According to transition-state theory on rev-vdW-DF2//r2SCAN+rVV10, the reaction Ru(tmm)(CO)3 → C7H5O3Ru* + H* (by C-H scission, on the surface's metal atoms; Ru(tmm)(CO)3 = tricarbonyl(trimethylenemethane)ruthenium) at a full inhibitor layer of (dimethylamino)trimethylsilane (bound by SiMe3(NMe2) → SiC3H9* + C2H6N*; 1.1 per nm²) on (0001) face of ruthenium with atomic oxygen adsorbed in one of every four hcp hollows (2×2 periodicity) (A = 1.76 nm², P = 10 Pa) (remark: not checked against measurements; the inhibitors move aside, over an unknown barrier; with estimated vibrations) has a Arrhenius activation energy of the reaction from the adsorbed state (250 °C) of 0.54 eV, a log10 of the rate constant of the reaction from the adsorbed state in s⁻¹ (250 °C) of 8.9 and a log10 of the reaction probability per collision (250 °C) of 0.0.